Calculated properties

Within MACE-MPA-0 (machine-learned potential), RuZr$_{3}$N$_{4}$ (space group I4/mmm) is found to have a cell volume per atom of 11.6 Å3/atom.
Within DFT-PBEsol, YZn$_{5}$ (space group P6/mmm) (remark: without LO-TO splitting) is found to have a highest phonon wavenumber at q = 0 (without LO–TO splitting) of 251 1/cm.
Within mBJ, B2AsSb (space group R3m) (-0.75% uniaxial strain along [0001]) is found to have an electron band mass of 0.32 m0.
Within DFT (r2SCAN), LuIn$_{3}$ (space group Pm-3m) is found to have a lowest zone-center optical phonon frequency (negative if imaginary) of 88.23 1/cm, an electron-phonon coupling constant λ of 0.496 and a mean free path of electrons at 300 K of 10.07 nm.